Computed values

Q: What does r²SCAN+rVV10 give for ordered Zr0.5Ti0.5Fe2 (space group F-43m) (remark: doubtful)?
A: The volume is 14.0 Å³ per atom.

Q: What does WC give for YHf2B6 (space group P6/mmm)?
A: The volume is 10.4 Å³ per atom.

Q: What does PBEsol give for Ta2PtAl3 (space group P63/mmc)?
A: The volume is 15.2 Å³ per atom.

Q: What does r2SCAN give for half-Heusler TaIrGe (+0.8% (110) biaxial strain)?
A: The volume is 18.0 Å³ per atom.

Q: What does OFR2 give for LiMgLaPd2 (space group I-4m2) ([100] axis strained uniaxially by +1.6%)?
A: The volume is 20.0 Å³ per atom.

Task: estimate the OFR2 result for BeGa2SiN4 (space group I-42m).
Answer: volume 9.9 Å³ per atom

Q: What does MACE-MPA-0+D3(BJ) (machine-learned potential) give for Te4O4Se3S (space group Cm)?
A: The volume is 21.0 Å³ per atom.

Task: estimate the PBEsol result for K2Li2HfSe4 (space group C2/m).
Answer: volume 23.5 Å³ per atom

Q: What does PBEsol give for Li2TlPBr6 (space group R-3)?
A: The volume is 28.8 Å³ per atom.

Q: What does HSE03 give for Ti4In3 (space group P6/mmm)?
A: The volume is 18.9 Å³ per atom.

Q: What does SOGGA11 give for CaSe2 (space group I4/mcm)?
A: The volume is 24.3 Å³ per atom.

Task: estimate the PET-MAD-S 1.6 (machine-learned potential) result for MgAg2GeSe4 (space group I-4).
Answer: volume 25.8 Å³ per atom

Q: What does r²SCAN+D3(BJ) give for ZrSnS3Te (space group P3m1)?
A: The volume is 25.2 Å³ per atom.

Task: estimate the r2SCAN result for La4S4TeSe (space group C2/m).
Answer: volume 34.8 Å³ per atom

Q: What does HSE06 give for Sn3PbGe4Si4 (space group P1)?
A: The volume is 25.7 Å³ per atom.

Task: estimate the PBEsol result for Ta5W (space group Cmmm).
Answer: volume 17.3 Å³ per atom